Computed values

Formula & System & Theory & Remark & IR intensity per cell with the field normal to the surface [km/mol] \\
\hline
bare Ir(111) & band of the skeletal bend at N bonded to two C, Ir and Ti (mixed with the symmetric Ti-N stretch of N bonded to two C, Ir and Ti; rock of CH3 bonded to N; the higher in wavenumber of 2 such; one mode per cell) at the reacting site after the step Ti(NMe2)4 → Ti(NMe2)3* + NMe2*, 1.0 nm² cell & r²SCAN+rVV10 & not checked against measurements; the product may have lower forms & 5.0 \\